First-principles data

Al substituting for Co at the Σ5 (310)[001] symmetric tilt grain boundary in fluorite CoSi2, one solute atom per 0.89 nm² by RPBE (remark: not checked against measurements) => segregation energy at the most stable site, relative to a substitutional site in bulk CoSi2 (negative = favorable segregation) -1.96 eV